We ran HSEsol on rhombohedral InMg13Te7Se7 [No. 146] and found that its atomic volume is 29.6 Å3/atom. When trigonal VS2 [No. 143] is calculated with r2SCAN+rVV10 (remark: the magnetic order is undecided), the highest magnetic moment on any atom is 0.91 Bohr magnetons, the volume magnetization μ0M is 0.01 T, the abs(P(EF)) is 33 % and the lowest energy among non-FM spin configurations, referenced to FM is -1 meV per magnetic atom. When orthorhombic PbAl7Ga8As16 [No. 42] is calculated with r2SCAN meta-GGA, the calculated density is 4.78 g/cm³, the energy above the lowest-energy combination of other phases is 40 meV atom⁻¹ and the cohesive energy is 3.49 eV atom⁻¹. When triclinic PbK2OTe [No. 2] is calculated with r2SCAN meta-GGA, the calculated density is 4.11 g/cm³, the energy above the lowest-energy combination of other phases is 60 meV atom⁻¹ and the cohesive energy is 3.09 eV atom⁻¹.